r²SCAN ΔSCF run on a-InGaO (In:Ga = 1:5), Ga atom (neighbours O at 1.83, 1.85 and 1.87 Å; H at 1.52 Å; nearest metal Ga at 2.83 Å; 1.52 Å from the defect) at an O vacancy holding two H (charge 0; as two H on metals; the missing O was bonded to 3 Ga; nearest metals Ga at 1.9 Å, Ga at 1.9 Å, Ga at 2.1 Å, Ga at 3.1 Å and Ga at 3.6 Å) (remark: not checked against measurements; a learned potential made the glass) finished: Ga 2p BE shift vs. mean Ga BE of the defect-free film = -0.47 eV